First-principles data

Cd4Cu4As3P [I4mm]
functional: vdW-DF3-opt2
formation energy: 0.03 eV per atom

ScCu4Al [F-43m]
functional: r2SCAN meta-GGA
formation energy: -0.32 eV per atom

MgPb4Se5 [R3m]
functional: DFT-LDA
remark: doubtful: it includes the strain energy of another functional's geometry
formation energy: -0.43 eV per atom

Ti4AuAsC2 [P-6m2]
functional: DFT-LDA
formation energy: -0.86 eV per atom

V5MoN6 [P-62m]
functional: optB88-vdW
remark: doubtful: it includes the strain energy of another functional's geometry
formation energy: -1.26 eV per atom

Ag2TiInO4 [C2/m]
functional: HSE06 hybrid DFT
remark: not the ground state
formation energy: -1.53 eV per atom

HgPbSnSe3 [P3m1]
functional: PET-MAD-S 1.6 (machine-learned potential)
formation energy: -0.40 eV per atom

Ti4GaSiC2 [P-6m2]
functional: DFT (PBEsol)
formation energy: -0.87 eV per atom

Co3PtGeSi3 [R3]
functional: HSE06 hybrid DFT
formation energy: -0.24 eV per atom

Y4Au3Li [P4/mmm]
functional: PET-MAD-S 1.6 (machine-learned potential)
formation energy: -0.68 eV per atom

Au2ZnSnSTe3 [Cm]
functional: DFT (PBEsol)
formation energy: -0.13 eV per atom

CaAgSb [P6_3mc]
functional: DFT (PBEsol)
formation energy: -0.72 eV per atom

ScIrCo4 [F-43m]
functional: r2SCAN+rVV10
formation energy: -0.26 eV per atom

Ge3S4Se2 [C2/m]
functional: r2SCAN+rVV10
remark: doubtful: it includes the strain energy of another functional's geometry
formation energy: -0.28 eV per atom

MgLaY [Cmcm]
functional: PET-MAD-S 1.6 (machine-learned potential)
formation energy: -0.07 eV per atom

Sc2AsTe [P6_3/mmc]
functional: HSE06 hybrid DFT
remark: doubtful: it includes the strain energy of another functional's geometry
formation energy: -1.55 eV per atom

BaAu2In2 [I4/mmm]
functional: SOGGA
formation energy: -0.53 eV per atom

BePb2SSe2 [P-3m1]
functional: LAK
formation energy: -0.40 eV per atom

Mn6Se4TeS [Cm]
functional: DFT-LDA
remark: doubtful: it includes the strain energy of another functional's geometry
formation energy: -0.12 eV per atom

In5N4As [I-4m2]
functional: HSE06 hybrid DFT
formation energy: 0.12 eV per atom

La2Sn2S3OCl2 [Pm]
functional: DFT (PBEsol)
formation energy: -1.74 eV per atom

ZrTaMo2 [Fm-3m]
functional: DFT (PBEsol)
formation energy: -0.05 eV per atom

BaHfAu2Ga2 [P-6m2]
functional: LDA+SOC
remark: doubtful: it includes the strain energy of another functional's geometry
formation energy: -0.64 eV per atom

Ti2MoZn3 [P4/mmm]
functional: r2SCAN meta-GGA
formation energy: -0.11 eV per atom

YSc4InN6 [Pmmm]
functional: DFT-LDA
formation energy: -1.92 eV per atom

Nb3TiRh2 [P4mm]
functional: PET-OMat-S (machine-learned potential)
formation energy: -0.31 eV per atom

FeNiZn2 [P4/mmm]
functional: r2SCAN meta-GGA
formation energy: -0.11 eV per atom

Be4SeO7 [F-43m]
functional: DFT (PBEsol)
formation energy: -2.04 eV per atom

CdZn2SeTe2 [P3m1]
functional: r2SCAN meta-GGA
formation energy: -0.59 eV per atom

Co2CrSe4 [P-42m]
functional: vdW-DF-cx
remark: doubtful: it includes the strain energy of another functional's geometry
formation energy: -0.24 eV per atom

MgMnPt2 [Pmmm]
functional: DFT (PBEsol)
formation energy: -0.55 eV per atom

La2GaSi3 [Pmm2]
functional: rev-vdW-DF2
remark: doubtful: it includes the strain energy of another functional's geometry
formation energy: -0.68 eV per atom